Task: estimate the a mean-field microkinetic model on rev-vdW-DF2 (worse than guessing on published processes) result for thermal atomic layer deposition of Mo on Mo(110) from MoF$_6$ and HCHO, with MoF$_6$ dosed first (doses: 10 Pa for 2 s then 100 Pa for 10 s, with 5 s purges) (remark: this model missed its lab check; saturation is unsure, as dense layers rebuild the surface; no growth of Mo, with solid C favoured; that may be false, as this functional puts deposition too far uphill).
Answer: net Mo growth per cycle (100 °C) 0.00 atoms/nm², net Mo growth per cycle (200 °C) 0.00 atoms/nm² and net Mo growth per cycle (300 °C) 0.00 atoms/nm²

Q: What does a mean-field microkinetic model on RPBE//rev-vdW-DF2 (worse than guessing on published processes) give for thermal AB-cycle ALD of Mo$_3$Si (A = MoO$_2$Cl$_2$, B = Si$_3$H$_8$) on Si-terminated Mo$_3$Si(110) (doses: 10 Pa for 2 s then 100 Pa for 10 s, with 5 s purges) (remark: this model missed its lab check; some by-products' volatility is assumed; saturation is unsure, as dense layers rebuild the surface; no growth of Mo3Si, with solid SiO2 favoured; that may be false, as this functional puts deposition too far uphill)?
A: The net Mo growth per cycle (400 °C) is 0.022 atoms/nm² and the net Si growth per cycle (400 °C) is 0.045 atoms/nm².

Q: What does a mean-field microkinetic model on optB88-vdW//rev-vdW-DF2 (worse than guessing on published processes) give for thermal ALD of MoSi2 on Si-terminated tetragonal MoSi2(112) from MoH2Cp2, then Si2H6 (doses: 10 Pa for 2 s then 100 Pa for 10 s, with 5 s purges) (remark: this model missed its lab check; growth from the precursor alone may be false; the model has no sink for the precursor's carbon, so any that stays limits growth; saturation is unsure, as dense layers rebuild the surface; no growth of MoSi2, with solid SiC favoured; that may be false, as this functional puts deposition too far uphill)?
A: The net Mo growth per cycle (400 °C) is 0.00 atoms/nm² and the net Si growth per cycle (400 °C) is 0.00 atoms/nm².